DFT results

[HSE] BeAs2 in C2/c, at 16 gigapascals: longest distance from Be to its first shell of neighbours = 2.136 Å, change in volume = -13.91 %
[HSE] Hg2Be3Se3Te2 in Cm, under uniaxial strain of +2% in the [010] direction: longest distance from Be to its first shell of neighbours = 2.486 Å, mean transverse strain = -0.510 %